With r2SCAN meta-GGA, we obtain for wurtzite gallium(III) nitride (-2% biaxial strain in the (0001) plane) a hole effective mass mh* harmonically averaged over directions of 0.480 m0, a strain energy of 13.34 meV atom⁻¹ and an average of the two in-plane principal stresses (tension taken as positive) of -9.699 GPa. Experiment gives unstrained GaN (hexagonal, P63mc) a hole mass of 0.6 m_e (298 K).